When Pd₆AuAl₂ (space group Fmmm) is calculated with DFT (r2SCAN), the bulk modulus K is 170 GPa.

When Fr₃RbCu₄ (space group Pmmm) is calculated with hybrid DFT (HSE06), the formation energy is 0.5 eV/atom.

When NbAu (space group P4/mmm) (-1% biaxial strain in the (001) plane) is calculated with DFT (r2SCAN), the near-Fermi-level density of states (DOS, window half-width ≈ 0.2 eV) is 0.811 states/eV per atom, the mean Fermi velocity ⟨vF⟩ is 5.595 10⁵ m/s and the mean in-plane stress σ∥ (positive = tensile) is -1.575 GPa.

We ran DFT (r2SCAN) on La₂Mn₃ZnSi₄ (space group P4̄m2) (spins ferromagnetic) and found that its near-Fermi-level density of states (DOS, window half-width ≈ 0.2 eV) is 0.409 states/eV per atom, its spin polarisation in the vicinity of the Fermi level is -34.09 % and its maximum local spin moment is 3.591 Bohr magnetons.

We ran DFT (r2SCAN) on Ir2HgGa (space group Pm-3m) and found that its crystal density is 17.41 g/cc, its average nearest-neighbor distance ⟨dNN⟩ is 2.637 Å and its cell parameter a is 6.298 Å.

We ran rev-vdW-DF2 on HfSnPt₂Se₈ (space group P2/m) and found that its volume per atom is 24 Å³ per atom.

We ran DFT (r2SCAN) on Zr2O (space group P-3m1) and found that its volume per atom is 16 Å³ per atom.

We ran DFT-PBEsol on K2CdTiO4 (space group I-4) and found that its C33 is 38.22 GPa, its C44 is 23.42 GPa, its Poisson's ratio from the Hill-averaged bulk and shear moduli is 0.370, its polycrystalline P-wave velocity is 4.089 km s⁻¹, its transverse wave speed cT in a polycrystalline solid is 1.859 km s⁻¹ and its Debye temperature ΘD from the average sound velocity is 241.2 K.

When VGe₂ (space group I4/mmm) is calculated with PET-OMAD-S (machine-learned potential), the bulk modulus K is 139 GPa.

When Rh2Zn3Pt3 (space group C222) is calculated with PET-OMAD-S (machine-learned potential), the bulk modulus K is 213 GPa.

We ran r²SCAN+D4 on C₅H₄N₂O₃Se₂ (space group P1̄) and found that its electron effective mass is 2.50 m0.

When TiMo3Se6Te2 (space group Imm2) (at 4 GPa) is calculated with r²SCAN+D3(BJ), the cell parameter a is 3.347 Å, the lattice parameter b is 25.09 Å, the cell length c is 5.836 Å, the crystal density is 7.216 g/cc, the average nearest-neighbor distance ⟨dNN⟩ is 2.543 Å and the minimum distance from Ti to its nearest neighbors is 2.513 Å.